DFT results

Formula, Space group, Theory, Result
Ce₅PaN₆, C2/m, r2SCAN, net magnetization 0.00 μB/atom
CsTl₂In₃Br₆, C2/m, r2SCAN+rVV10, distance between the nearest indium and bromine atoms 3.04 Å; distance between the nearest thallium and bromine atoms 3.27 Å; distance between the nearest cesium and bromine atoms 3.56 Å
Ru₃Pt₂, C2/m, r2SCAN, intraband plasma frequency 6.52 eV; √⟨v_F²⟩ 4.68 ×10⁵ m/s; ρλ 5.88 ×10⁻¹⁶ Ω m²; lowest plasma frequency ωp 6.15 eV; plasma frequency along the direction where it is highest 6.75 eV; resistivity–mean free path product along the best axis 5.62 ×10⁻¹⁶ Ω m²
CsAgYCl5, C2/c, r2SCAN+rVV10, cell volume per atom 31.1 A^3/atom